Computed values

| formula | space group | theory | result |
|---|---|---|---|
| Li2Si2O5 | Ccc2 | DFT (r2SCAN) | C11 127 GPa; C12 67.5 GPa; C13 39.7 GPa; C22 179 GPa; C23 41.1 GPa; C33 150 GPa |
| RhSbSe | #198 | DFT (r2SCAN) | C11 249 GPa; C12 59.4 GPa; C44 64.4 GPa |
| Bi(NO3)3 | P21/c | r2SCAN+rVV10 | C46 -1.9 GPa |
| VSb4O12 | #1 | r2SCAN+U | C44 54.4 GPa; C55 58.2 GPa; C66 134 GPa; C14 -10.6 GPa; C15 8.4 GPa; C16 9.0 GPa |
| AgCdGaTe3 | Cm | r2SCAN+rVV10 | C44 18.1 GPa; C55 17.1 GPa; C66 10.7 GPa; C15 -2.3 GPa; C25 -5.1 GPa; C35 6.4 GPa |
| Hf2PdPt | Amm2 | DFT (r2SCAN) | C44 14.5 GPa; C55 84.8 GPa; C66 95.1 GPa |
| C3H10CaCl2N2O4 | #2 | r2SCAN+rVV10 | C24 3.2 GPa; C25 -4.1 GPa; C26 -7.3 GPa; C34 10.2 GPa; C35 4.8 GPa; C36 0.6 GPa |
| TiRuPtGa | I-4m2 | DFT (r2SCAN) | C11 320 GPa; C12 183 GPa; C13 172 GPa; C33 325 GPa; C44 102 GPa; C66 160 GPa |